First-principles data

neutral As atom interacting with a neutral Au atom in vacuum, lowest electronic state found, spin-unrestricted
functional: scalar-relativistic r2SCAN
⟨S**2⟩ at r = 0.8 Å: 0.00
⟨S**2⟩ at r = 0.9 Å: 0.00
⟨S**2⟩ at r = 1 Å: 2.01
⟨S**2⟩ at r = 1.1 Å: 2.01
⟨S**2⟩ at r = 1.2 Å: 2.01
⟨S**2⟩ at r = 1.3 Å: 2.01

neutral Mg atom interacting with a neutral Au atom in vacuum, lowest electronic state found, spin-unrestricted
functional: scalar-relativistic r2SCAN
⟨S**2⟩ at r = 0.6 Å: 3.76
⟨S**2⟩ at r = 0.7 Å: 3.75
⟨S**2⟩ at r = 0.8 Å: 3.75
⟨S**2⟩ at r = 0.9 Å: 3.76
⟨S**2⟩ at r = 1 Å: 3.75
⟨S**2⟩ at r = 1.1 Å: 3.75

free pair of neutral indium atoms, lowest electronic state found, spin-unrestricted
functional: scalar-relativistic r2SCAN
⟨S**2⟩ at r = 1.4 Å: 2.01
⟨S**2⟩ at r = 1.5 Å: 2.01
⟨S**2⟩ at r = 1.6 Å: 2.01
⟨S**2⟩ at r = 1.8 Å: 2.01
⟨S**2⟩ at r = 2 Å: 2.01
⟨S**2⟩ at r = 2.2 Å: 2.01

neutral B atom interacting with a neutral Ne atom in vacuum, lowest electronic state found, spin-unrestricted
functional: scalar-relativistic r2SCAN
⟨S**2⟩ at r = 0.05 Å: 3.75
⟨S**2⟩ at r = 0.07 Å: 0.76
⟨S**2⟩ at r = 0.1 Å: 0.77
⟨S**2⟩ at r = 0.125 Å: 0.77
⟨S**2⟩ at r = 0.15 Å: 3.75
⟨S**2⟩ at r = 0.2 Å: 3.75

neutral Kr atom interacting with a neutral Sb atom in vacuum, lowest electronic state found, spin-unrestricted
functional: scalar-relativistic r2SCAN
⟨S**2⟩ at r = 2.2 Å: 0.76
⟨S**2⟩ at r = 2.4 Å: 0.76
⟨S**2⟩ at r = 2.6 Å: 3.75
⟨S**2⟩ at r = 2.8 Å: 3.75
⟨S**2⟩ at r = 3 Å: 3.75
⟨S**2⟩ at r = 3.25 Å: 3.75

an isolated pair of neutral Ti and As atoms, lowest electronic state found, spin-unrestricted
functional: scalar-relativistic r2SCAN
⟨S**2⟩ at r = 0.25 Å: 0.75
⟨S**2⟩ at r = 0.3 Å: 0.76
⟨S**2⟩ at r = 0.35 Å: 0.76
⟨S**2⟩ at r = 0.4 Å: 0.75
⟨S**2⟩ at r = 0.45 Å: 0.75
⟨S**2⟩ at r = 0.5 Å: 0.76

neutral O atom interacting with a neutral Lu atom in vacuum, lowest electronic state found, spin-unrestricted
functional: scalar-relativistic r2SCAN
⟨S**2⟩ at r = 0.2 Å: 0.75
⟨S**2⟩ at r = 0.25 Å: 0.75
⟨S**2⟩ at r = 0.3 Å: 0.75
⟨S**2⟩ at r = 0.35 Å: 0.75
⟨S**2⟩ at r = 0.4 Å: 3.76
⟨S**2⟩ at r = 0.45 Å: 3.75

neutral Ge atom interacting with a neutral Sr atom in vacuum, lowest electronic state found, spin-unrestricted
functional: scalar-relativistic r2SCAN
⟨S**2⟩ at r = 1.3 Å: 0.00
⟨S**2⟩ at r = 1.4 Å: 0.00
⟨S**2⟩ at r = 1.5 Å: 0.00
⟨S**2⟩ at r = 1.6 Å: 0.00
⟨S**2⟩ at r = 1.8 Å: 0.00
⟨S**2⟩ at r = 2 Å: 0.00

an isolated pair of neutral K and Sn atoms, lowest electronic state found, spin-unrestricted
functional: scalar-relativistic r2SCAN
⟨S**2⟩ at r = 2 Å: 0.76
⟨S**2⟩ at r = 2.2 Å: 3.75
⟨S**2⟩ at r = 2.4 Å: 3.75
⟨S**2⟩ at r = 2.6 Å: 3.75
⟨S**2⟩ at r = 2.8 Å: 3.75

an isolated pair of neutral K and Mn atoms, lowest electronic state found, spin-unrestricted
functional: scalar-relativistic r2SCAN
⟨S**2⟩ at r = 0.5 Å: 0.00
⟨S**2⟩ at r = 0.6 Å: 0.00
⟨S**2⟩ at r = 0.7 Å: 0.00
⟨S**2⟩ at r = 0.8 Å: 0.00
⟨S**2⟩ at r = 0.9 Å: 0.00
⟨S**2⟩ at r = 1 Å: 2.00

neutral Br atom interacting with a neutral Nb atom in vacuum, lowest electronic state found, spin-unrestricted
functional: scalar-relativistic r2SCAN
⟨S**2⟩ at r = 1.3 Å: 1.01
⟨S**2⟩ at r = 1.4 Å: 1.01
⟨S**2⟩ at r = 1.5 Å: 1.01
⟨S**2⟩ at r = 1.6 Å: 1.01
⟨S**2⟩ at r = 1.8 Å: 6.01
⟨S**2⟩ at r = 2 Å: 6.01

neutral Na atom interacting with a neutral Sr atom in vacuum, lowest electronic state found, spin-unrestricted
functional: scalar-relativistic r2SCAN
⟨S**2⟩ at r = 3 Å: 0.78
⟨S**2⟩ at r = 3.25 Å: 0.78
⟨S**2⟩ at r = 3.5 Å: 0.79

neutral Ga atom interacting with a neutral Te atom in vacuum, lowest electronic state found, spin-unrestricted
functional: scalar-relativistic r2SCAN
remark: the basis may hold a barely bound electron too tightly
⟨S**2⟩ at r = 0.4 Å: 0.75

an isolated pair of neutral C and Cs atoms, lowest electronic state found, spin-unrestricted
functional: scalar-relativistic r2SCAN
⟨S**2⟩ at r = 0.15 Å: 0.75
⟨S**2⟩ at r = 0.2 Å: 0.75
⟨S**2⟩ at r = 0.25 Å: 0.75
⟨S**2⟩ at r = 0.3 Å: 0.75
⟨S**2⟩ at r = 0.35 Å: 0.75
⟨S**2⟩ at r = 0.4 Å: 0.75

neutral Li atom interacting with a neutral Pb atom in vacuum, lowest electronic state found, spin-unrestricted
functional: scalar-relativistic r2SCAN
⟨S**2⟩ at r = 0.125 Å: 0.76
⟨S**2⟩ at r = 0.15 Å: 0.76
⟨S**2⟩ at r = 0.2 Å: 0.76
⟨S**2⟩ at r = 0.25 Å: 0.76
⟨S**2⟩ at r = 0.3 Å: 0.76
⟨S**2⟩ at r = 0.35 Å: 0.76

neutral He atom interacting with a neutral Zr atom in vacuum, lowest electronic state found, spin-unrestricted
functional: scalar-relativistic r2SCAN
⟨S**2⟩ at r = 1.3 Å: 6.00
⟨S**2⟩ at r = 1.4 Å: 6.00
⟨S**2⟩ at r = 1.5 Å: 6.00
⟨S**2⟩ at r = 1.6 Å: 6.00
⟨S**2⟩ at r = 1.8 Å: 6.00
⟨S**2⟩ at r = 2 Å: 6.00

neutral Al atom interacting with a neutral Te atom in vacuum, lowest electronic state found, spin-unrestricted
functional: scalar-relativistic r2SCAN
⟨S**2⟩ at r = 1.8 Å: 0.76
⟨S**2⟩ at r = 2 Å: 0.76
⟨S**2⟩ at r = 2.2 Å: 0.76

an isolated pair of neutral He and Fe atoms, lowest electronic state found, spin-unrestricted
functional: scalar-relativistic r2SCAN
⟨S**2⟩ at r = 1.2 Å: 2.51
⟨S**2⟩ at r = 1.3 Å: 6.02
⟨S**2⟩ at r = 1.4 Å: 6.02
⟨S**2⟩ at r = 1.5 Å: 6.02
⟨S**2⟩ at r = 1.6 Å: 6.02
⟨S**2⟩ at r = 1.8 Å: 6.02

neutral Cu atom interacting with a neutral Nb atom in vacuum, lowest electronic state found, spin-unrestricted
functional: scalar-relativistic r2SCAN
⟨S**2⟩ at r = 0.3 Å: 2.00
⟨S**2⟩ at r = 0.35 Å: 2.01
⟨S**2⟩ at r = 0.4 Å: 2.01
⟨S**2⟩ at r = 0.45 Å: 2.01
⟨S**2⟩ at r = 0.5 Å: 2.02
⟨S**2⟩ at r = 0.6 Å: 6.03

neutral Sc atom interacting with a neutral Br atom in vacuum, lowest electronic state found, spin-unrestricted
functional: scalar-relativistic r2SCAN
⟨S**2⟩ at r = 1.2 Å: 6.01
⟨S**2⟩ at r = 1.3 Å: 2.02
⟨S**2⟩ at r = 1.4 Å: 0.00
⟨S**2⟩ at r = 1.5 Å: 0.00
⟨S**2⟩ at r = 1.6 Å: 0.00
⟨S**2⟩ at r = 1.8 Å: 0.00

neutral As atom interacting with a neutral Te atom in vacuum, lowest electronic state found, spin-unrestricted
functional: scalar-relativistic r2SCAN
remark: the basis may hold a barely bound electron too tightly
⟨S**2⟩ at r = 0.4 Å: 0.75

neutral Cs atom interacting with a neutral Hg atom in vacuum, lowest electronic state found, spin-unrestricted
functional: scalar-relativistic r2SCAN
⟨S**2⟩ at r = 0.9 Å: 0.76
⟨S**2⟩ at r = 1 Å: 0.77
⟨S**2⟩ at r = 1.1 Å: 0.77
⟨S**2⟩ at r = 1.2 Å: 0.76
⟨S**2⟩ at r = 1.3 Å: 0.76
⟨S**2⟩ at r = 1.4 Å: 0.76

neutral B atom interacting with a neutral Zr atom in vacuum, lowest electronic state found, spin-unrestricted
functional: scalar-relativistic r2SCAN
⟨S**2⟩ at r = 1.5 Å: 0.75
⟨S**2⟩ at r = 1.6 Å: 0.76
⟨S**2⟩ at r = 1.8 Å: 3.77

neutral B atom interacting with a neutral Tl atom in vacuum, lowest electronic state found, spin-unrestricted
functional: scalar-relativistic r2SCAN
⟨S**2⟩ at r = 1.1 Å: 2.01
⟨S**2⟩ at r = 1.2 Å: 2.01
⟨S**2⟩ at r = 1.3 Å: 2.01
⟨S**2⟩ at r = 1.4 Å: 2.01
⟨S**2⟩ at r = 1.5 Å: 2.02
⟨S**2⟩ at r = 1.6 Å: 2.01

an isolated pair of neutral Fe and Co atoms, lowest electronic state found, spin-unrestricted
functional: scalar-relativistic r2SCAN
⟨S**2⟩ at r = 0.25 Å: 3.76
⟨S**2⟩ at r = 0.3 Å: 3.76
⟨S**2⟩ at r = 0.35 Å: 3.76
⟨S**2⟩ at r = 0.4 Å: 3.76
⟨S**2⟩ at r = 0.45 Å: 0.75
⟨S**2⟩ at r = 0.5 Å: 3.76

neutral Mg atom interacting with a neutral P atom in vacuum, lowest electronic state found, spin-unrestricted
functional: scalar-relativistic r2SCAN
⟨S**2⟩ at r = 1.5 Å: 0.76
⟨S**2⟩ at r = 1.6 Å: 0.83
⟨S**2⟩ at r = 1.8 Å: 0.84
⟨S**2⟩ at r = 2 Å: 0.88
⟨S**2⟩ at r = 2.2 Å: 0.95

neutral O atom interacting with a neutral Ne atom in vacuum, lowest electronic state found, spin-unrestricted
functional: scalar-relativistic r2SCAN
⟨S**2⟩ at r = 1.3 Å: 0.00
⟨S**2⟩ at r = 1.4 Å: 0.00
⟨S**2⟩ at r = 1.5 Å: 2.01
⟨S**2⟩ at r = 1.6 Å: 2.01
⟨S**2⟩ at r = 1.8 Å: 2.01
⟨S**2⟩ at r = 2 Å: 2.01

neutral Cu atom interacting with a neutral Tc atom in vacuum, lowest electronic state found, spin-unrestricted
functional: scalar-relativistic r2SCAN
⟨S**2⟩ at r = 2.2 Å: 12.04

neutral Ca atom interacting with a neutral Tc atom in vacuum, lowest electronic state found, spin-unrestricted
functional: scalar-relativistic r2SCAN
⟨S**2⟩ at r = 1.2 Å: 0.75
⟨S**2⟩ at r = 1.3 Å: 0.75
⟨S**2⟩ at r = 1.4 Å: 0.75
⟨S**2⟩ at r = 1.5 Å: 0.75
⟨S**2⟩ at r = 1.6 Å: 0.76
⟨S**2⟩ at r = 1.8 Å: 3.82

neutral Si atom interacting with a neutral Nb atom in vacuum, lowest electronic state found, spin-unrestricted
functional: scalar-relativistic r2SCAN
⟨S**2⟩ at r = 0.2 Å: 0.75
⟨S**2⟩ at r = 0.25 Å: 0.75
⟨S**2⟩ at r = 0.3 Å: 0.75
⟨S**2⟩ at r = 0.35 Å: 0.75
⟨S**2⟩ at r = 0.4 Å: 0.75
⟨S**2⟩ at r = 0.45 Å: 0.75

neutral Ag atom interacting with a neutral Ir atom in vacuum, lowest electronic state found, spin-unrestricted
functional: scalar-relativistic r2SCAN
⟨S**2⟩ at r = 0.9 Å: 2.02
⟨S**2⟩ at r = 1 Å: 2.02
⟨S**2⟩ at r = 1.1 Å: 2.02
⟨S**2⟩ at r = 1.2 Å: 2.01
⟨S**2⟩ at r = 1.3 Å: 2.01
⟨S**2⟩ at r = 1.4 Å: 2.02

an isolated pair of neutral Ar and Sb atoms, lowest electronic state found, spin-unrestricted
functional: scalar-relativistic r2SCAN
⟨S**2⟩ at r = 2 Å: 0.76
⟨S**2⟩ at r = 2.2 Å: 0.76
⟨S**2⟩ at r = 2.4 Å: 0.76
⟨S**2⟩ at r = 2.6 Å: 3.75
⟨S**2⟩ at r = 2.8 Å: 3.75
⟨S**2⟩ at r = 3 Å: 3.75